{"formula": "clean W(110)", "case": "surface W atom (bonded to 10 W, and to N of the adsorbate; 0.1 Å above the adsorbate-free surface's top heavy atom; one of 4 alike) beside the adsorbed product of the step Ti(NMe2)3* → Ti(NMe2)2* + NMe2* (earlier: Ti(NMe2)4 dissociates at its bond to NMe2), adsorption density 0.88 nm⁻²", "xc": "r²SCAN ΔSCF on r²SCAN+rVV10 geometries", "remark": "its lab check passed, but had no case like this; the product may have lower forms", "W 4f7/2 binding energy (referenced to the Fermi level, calibrated to one measured line) [eV]": 31.22, "W 4f7/2 core-level shift with respect to the substrate line [eV]": -0.17, "W 4f7/2 XPS shift due to initial-state effects, measured from the substrate's own peak [eV]": -0.03, "final-state contribution to the W 4f7/2 core-level shift relative to the substrate peak [eV]": -0.14}